Calculations on W on the Si site in 3C-carborundum in F-43m (neutral, 2 unpaired electrons) with r2SCAN yield a d(W–C) for the 4 closest C atoms of 2.03 Å and a harmonic tungsten–carbon stretch constant for the 4 closest carbon atoms of 13.2 eV/Å².